DFT results

[rev-vdW-DF2] amorphous SiO2 with 4.1 OH per nm², band of the symmetric C-H stretch of CH3 bonded to N (3 modes per cell) at the reacting site before the step O-H* + O-Hf(NEtMe)3* → (O)2Hf(NEtMe)2* + HNEtMe (earlier: Hf(NEtMe)4 binds at O-H and loses NEtMe as HNEtMe), 1.5 nm² cell (remark: not checked against measurements; one small patch, and a learned potential made the glass): absolute IR intensity A per cell (E-field perpendicular to the surface) = 80 km/mol